Computed values

When a Hf atom (in C2H8HfInO3; bonded to 3 O, and to 2 O of the surface) of the adsorbed product of the step Hf-O-H* + InMe3 → Hf-O-InMe2* + CH4 (earlier: HfCl4 binds at O-H and loses Cl as HCl, then H2O replaces the grafted group's Cl with OH, releasing HCl (three times)) on (101) surface of α-cristobalite SiO₂ with a single-silanol density of 4.9 nm⁻² (surface concentration Γ = 0.61 nm⁻²) is calculated with r²SCAN ΔSCF on r²SCAN+rVV10 geometries (remark: not checked against measurements; the product may have lower forms; less sure for a transition metal in a compound), the Hf 4f7/2 XPS peak shift in binding energy, referenced to Hf with 4 bonded Cl neighbours in HfCl₄ vapour is -1.79 eV, the initial-state Hf 4f7/2 chemical shift referenced to Hf bonded to 4 Cl atoms in the free HfCl₄ molecule is -1.45 eV and the final-state contribution to the Hf 4f7/2 core-level shift relative to Hf bonded to 4 Cl in gas-phase HfCl₄ is -0.34 eV.

When scission of chemisorbed CHOH into adsorbed COH and adsorbed H on CsCl-type RuSi(110) with Ru/Si termination is calculated with r²SCAN+rVV10//rev-vdW-DF2 (remark: not checked against measurements), the energy of reaction with all species adsorbed separately is 0.14 eV.

When a Ga atom (neighbours O at 1.89, 1.91, 1.97 and 2.07 Å; H at 1.60 Å; nearest metal Ga at 2.93 Å; 1.6 Å from the defect) at an O vacancy holding two H (charge 0; as two H on metals; the missing O was bonded to 3 Ga; nearest metals Ga at 1.7 Å, Ga at 1.9 Å, Ga at 2.1 Å, Ga at 2.9 Å and Ga at 3.2 Å) in amorphous Ga2O3 is calculated with LAK ΔSCF on r²SCAN geometries (remark: not checked against measurements; a learned potential made the glass), the ΔBE(Ga 2p) relative to the Ga mean in the defect-free film is 0.19 eV.

When a phosphorus self-interstitial (Pᵢ) in zinc-blende InP (charge 0, spin 1/2, about Cs symmetry, nucleus: In with 5 P at 2.53 to 2.93 Å, 2.93 Å from the atom with the most spin, mean of 2 alike) is calculated with HSE06 hybrid DFT (remark: the isotropic part lacks core polarization), the ¹¹⁵In isotropic hyperfine constant is -37.3 MHz and the anisotropic ¹¹⁵In hyperfine interaction constant b (A∥ = a + 2b) is -5.96 MHz.

When Ti-alloyed polar Pca2₁ ZrO₂ with Ti on 12.5% of cation sites (Zr₂₈Ti₄O₆₄ SQS (one configuration), (111) film, in-plane strain -2% biaxial, single domain, long axis labelled 1, polarization axis labelled 3 with its sense taken from the fluorite parent) is calculated with DFT-LDA (remark: not checked against measurements), the elastic modulus C11 is 435 GPa, the elastic modulus C22 is 398 GPa, the elastic modulus C33 is 358 GPa, the elastic modulus C23 is 133 GPa, the elastic modulus C13 is 139 GPa and the elastic modulus C12 is 188 GPa.

We ran r2SCAN meta-GGA on an O atom (bonded to 1 In and 2 Ga; 1.50 Å from the defect) at interstitial H (charge +1; as a hydroxyl; nearest metals Ga at 2.4 Å, Ga at 2.5 Å, In at 2.5 Å, In at 2.6 Å and Ga at 3.1 Å) in amorphous In-Ga-O with In:Ga = 1:1 (remark: not checked against measurements; a learned potential made the glass; without the cell's charged background, about 0.2 eV higher per unit of positive charge; with the core hole its sign may differ) and found that its initial-state ΔBE(O 1s) vs. the O mean in the defect-free film is 0.32 eV and its initial-state O 1s core-level shift (CLS) from the same atom's binding energy in the pristine structure is 0.34 eV.

We ran rev-vdW-DF2 on r²SCAN+rVV10 geometries on one HCl molecule in amorphous-phase Si₄O₅N₂ (remark: not checked against measurements; a learned potential made the glass; for the intact gas, which may also react with the glass; in some cells a lower path may be missing, or the top is approximate, as no saddle converged) and found that its activation energy for permeation, from the gas phase to the top of the easiest path through the glass (median of 5 cells) is 2.69 eV and its median migration energy E_m of 5 model cells (deepest site to the peak of the lowest-barrier path across the glass) is 2.80 eV.

When the reaction Ga* + 3 F* + 3 CH4(g) → Ga vacancy + Ga(CH3)3(g) + 3 HF(g) at a top Ga atom (originally bonded to 6 F) on GaF3(01-12) at its sixfold site (2.01 nm² cell) is calculated with rev-vdW-DF2//r²SCAN+rVV10 (remark: r2SCAN+rVV10 missed its lab check on which materials etch), the total reaction energy per atom removed is 6.46 eV.